Computed values

We ran MS-PBEl on the (100) surface plane of TaMo6 intermetallic in I4/mmm (thickness t = 7.9 Å) (remark: doubtful: it includes the strain energy of another functional's geometry) and found that its surface energy is 3.6 J/m².
We ran r2SCAN on the (11-20) surface plane of ZrCuSn intermetallic in P63mc (thickness t = 8.8 Å) and found that its surface energy is 1.5 J/m².
We ran HISS+SOC on the (11-20) surface of HgZn2S2Se in P3m1 (9.9 Å film) (remark: doubtful: it includes the strain energy of another functional's geometry) and found that its surface energy is 0.3 J/m².
We ran r2SCAN on the (110) surface plane of CaYPt2 intermetallic in P4/mmm (thickness t = 9.8 Å) and found that its surface energy is 1.0 J/m².